Calculated properties

- a 2-atom Ir cluster on hydroxylated monoclinic HfO2(-111), with 2.3 terminal OH and 2.3 bridging OH per nm², lowest form found, including any reaction with the surface: r²SCAN+rVV10 (remark: it reacts with the surface, and a lower structure may well be missing) shortest distance to a surface H atom 1.62 Å, net Bader charge on the cluster 0.51 e, net Hirshfeld spin moment on the cluster 1.6 μB, adhesion energy against the free cluster frozen in this shape (positive if bound) 5.41 eV